Computed values

cubic In8Sr19N7 (Fm-3m) by RPBE (remark: −0.40 eV on another face) -> adsorption energy of N by RPBE 0.08 eV
Ca2PdGa3 (Cm), (20-1) surface by RPBE -> adsorption energy of N by RPBE -0.32 eV
cubic Mn7PbO12, (1 1 0) surface plane by RPBE -> adsorption energy of N by RPBE 2.17 eV
tetragonal Al2Co3Fe (P4/mmm), (1 1 0) surface plane by RPBE -> adsorption energy of N by RPBE -0.50 eV
rhombohedral Zr2Te3 (R-3), (2-1-13) surface plane by RPBE -> adsorption energy of N by RPBE -0.86 eV
hexagonal CuPtBa2 (P6_3/mmc), (0001) surface plane by RPBE -> adsorption energy of N by RPBE 0.28 eV
Tm3AsS2 (Immm) by RPBE -> adsorption energy of N by RPBE 0.64 eV
BeGeAs2 (I-42d), (110) surface by RPBE -> adsorption energy of N by RPBE 0.61 eV
Mn2FeSn (Imm2), (112) surface by RPBE -> adsorption energy of N by RPBE -0.82 eV
tetragonal Ir3Ru (I4/mmm), (1 1 2) surface plane by RPBE -> adsorption energy of N by RPBE -0.18 eV
monoclinic Ir2Y5 (C2/c) by RPBE (remark: −1.65 eV on another face) -> adsorption energy of N by RPBE -2.28 eV
orthorhombic Sc4As3Se (Cmmm), (0 1 0) surface plane by RPBE -> adsorption energy of N by RPBE 0.79 eV